Formula	Symmetry	System	Theory	Electronic density of states near the Fermi level (within about 0.4 eV) [states/eV per atom]
ordered W0.75Mo0.25	I4/mmm, #139	neutral missing tungsten atom (site 3 of 3), calculated in a cell of 32 atoms	r2SCAN+SOC	0.467